Calculated properties

| Formula | Symmetry | Case | Method | Mean lateral strain ε_lat [%] |
|---|---|---|---|---|
| SnTiGe2Te2 | P4mm | -1.2% uniaxial strain along [001] | GGA-PBEsol | 0.353 |
| Nb2TiSiC4 | P3m1 | +2.4% uniaxial strain along [11-20] | r²SCAN | -0.973 |
| epsilon-InSe | P-6m2 | +1% uniaxial strain along [11-20] | r2SCAN+D3(BJ) | -0.286 |
| BaAu2Ga2 | I4/mmm | +0.75% uniaxial strain along [001] | r²SCAN | -0.257 |